The (010) surface of Ti3CO2 (Fddd) was studied in the study of adsorption in BEEF-vdW (on RPBE's structures), where its BEEF-vdW error estimate for E_ads(H) equals 0.15 eV, its BEEF-vdW error estimate for E_ads(N) equals 0.09 eV and its Bayesian error estimate (BEEF-vdW) for the difference in hydrogen and nitrogen adsorption energies equals 0.15 eV.